Calculated properties

thermal ALD of Pt on Pt(111) from Pt(CH3)2(CO)2, then O2, doses: 10 Pa for 2 s then 100 Pa for 10 s, with 5 s purges
functional: a mean-field microkinetic model on RPBE//rev-vdW-DF2 (worse than guessing on published processes)
remark: this model missed its lab check; the model has no sink for the precursor's carbon, so any that stays limits growth; saturation is unsure, as dense layers rebuild the surface; self-limited growth, with solid C favoured
net per-cycle Pt growth at 200 °C: 0.27 atoms/nm²
net per-cycle Pt growth at 300 °C: 2.8 atoms/nm²